Simulation summary

Crystal & Space group & Theory & Mean distance from the Sn site to its 4 nearest neighbours [Å] \\
\hline
monoclinic SnCSi2O8 & C2, No. 5 & PBE & 1.974 \\